DFT results

rhombohedral Ag1 Co1 O6 Y2 (space group R-3) by hybrid DFT (HSE06) -> magnetic moment per atom 0.2 Bohr magnetons per atom
tetragonal Co4 Pb1 Sc5 (space group P4/mmm) by mBEEF -> magnetic moment per atom 0.1 Bohr magnetons per atom
monoclinic Co3 Fe1 V2 (space group C2), ε<sub>biax</sub> = +3% in the (001) plane by DFT (PBEsol) -> magnetic moment per atom 0.6 Bohr magnetons per atom
double perovskite barium iron molybdenum oxide by SOGGA -> magnetic moment per atom 0.4 Bohr magnetons per atom [experiment: saturation moment per atom 0.3 μB (double perovskite, polycrystal, high-field value, low temperature, SQUID magnetometry)]
triclinic Fe1 Rh2 S4 (space group P-1), in the FeRh<sub>2</sub>Se<sub>4</sub> lattice by hybrid DFT (HSE06) -> magnetic moment per atom 0.0 Bohr magnetons per atom
orthorhombic O8 Ti3 V1 (space group Immm) by MS-PBEl -> magnetic moment per atom 0.1 Bohr magnetons per atom
CoAg4Cu3 (space group P3m1), +1.5% biaxial strain in the (10-10) plane by DFT (PBEsol) -> magnetic moment per atom 0.2 Bohr magnetons per atom
monoclinic Te6 Ti1 V1 Zr1 (space group Cm) by DFT-LDA (remark: not the ground state) -> magnetic moment per atom 0.2 Bohr magnetons per atom
alpha-titanous chloride by r2SCAN+rVV10 -> magnetic moment per atom 0.2 Bohr magnetons per atom
orthorhombic Co1 Fe1 (space group Cmme) by DFT (PBEsol) -> magnetic moment per atom 2.1 Bohr magnetons per atom [experiment: Co1 Fe1 (CuZn type, Pm-3m): saturation moment per atom 2.35 μB (0 K, ordered state)]
Sr2Mn4PbSi3 (space group Amm2), on the lattice of Sr2Mn4Si3Ge by DFT (r2SCAN) -> magnetic moment per atom 0.9 Bohr magnetons per atom
hexagonal Al1 Fe6 Ge1 (space group P-6m2), antiferromagnetic order between adjacent (0001) planes by optB88-vdW -> magnetic moment per atom 0.0 Bohr magnetons per atom
W3VS8 (space group P-6m2) by rev-vdW-DF2 -> magnetic moment per atom 0.1 Bohr magnetons per atom
orthorhombic Cr2 Pt1 Rh1 (space group Cmmm), in the V<sub>2</sub>RhPt lattice by TM -> magnetic moment per atom 0.4 Bohr magnetons per atom
tetragonal N1 Pu1 Te1 (space group P4/nmm) by rVV10+SOC -> magnetic moment per atom 1.1 Bohr magnetons per atom
tetragonal Al3 Co1 Pt2 (space group P4/mmm), in the Rh<sub>2</sub>CoAl<sub>3</sub> lattice by DFT (PBEsol) -> magnetic moment per atom 0.1 Bohr magnetons per atom
rhombohedral Cr1 Hf2 Mn3 (space group R-3m), under biaxial strain of +2.4% in the (10-10) plane, other dimensions fixed by DFT (PBEsol) (remark: doubtful) -> magnetic moment per atom 0.3 Bohr magnetons per atom
monoclinic Se6 Sn2 V1 (space group C2/m) by PBEsol+SOC -> magnetic moment per atom 0.1 Bohr magnetons per atom
NpBr3 (space group P63/m), +2.4% biaxial strain in the (0001) plane by PBEsol+U+SOC -> magnetic moment per atom 0.9 Bohr magnetons per atom
trigonal Cl6 Fe1 K1 Y1 (space group P312) by hybrid DFT (HSE06) -> magnetic moment per atom 0.4 Bohr magnetons per atom
orthorhombic Fe1 In1 Pb1 (space group Ima2) by mBEEF -> magnetic moment per atom 0.8 Bohr magnetons per atom
cubic Co2 Mn1 Zn1 (space group Fm-3m) by OFR2 -> magnetic moment per atom 0.8 Bohr magnetons per atom
trigonal Cs2 H6 Li1 Mn1 (space group P-3m1) by hybrid DFT (HSE06) -> magnetic moment per atom 0.2 Bohr magnetons per atom
Y2MnPt4As3 (space group P-4m2) by DFT (r2SCAN) -> magnetic moment per atom 0.5 Bohr magnetons per atom
Pb4V3O10 (space group I4/mmm) by DFT (r2SCAN) -> magnetic moment per atom 0.2 Bohr magnetons per atom
rhombohedral C2 Cr3 Hf1 N2 (space group R-3m) by DFT (r2SCAN) (remark: not the ground state) -> magnetic moment per atom 0.9 Bohr magnetons per atom
AlB2-type chromium diboride, under biaxial strain of +2% in the (0001) plane, other dimensions fixed by vdW-DF2 -> magnetic moment per atom 0.5 Bohr magnetons per atom
VOCl, sheet, +4.8% biaxial strain in its plane by DFT-LDA -> magnetic moment per atom 0.7 Bohr magnetons per atom
tetragonal Co4 Ga5 Rh1 (space group P4/mmm), uniaxially strained by +0.5% along [001] by BEEF-vdW -> magnetic moment per atom 0.1 Bohr magnetons per atom
MnSnCl6 (space group P312) by PBEsol+U+SOC (remark: not the ground state) -> magnetic moment per atom 0.6 Bohr magnetons per atom
cubic Bi1 Mn1 O3 (space group Pm-3m) by SCAN -> magnetic moment per atom 0.8 Bohr magnetons per atom [experiment: Bi1 Mn1 O3 (monoclinic perovskite, C2/c): saturation moment per atom 0.72 μB]
La4Ga3FeO12 (space group P-1) by r2SCAN+rVV10 -> magnetic moment per atom 0.2 Bohr magnetons per atom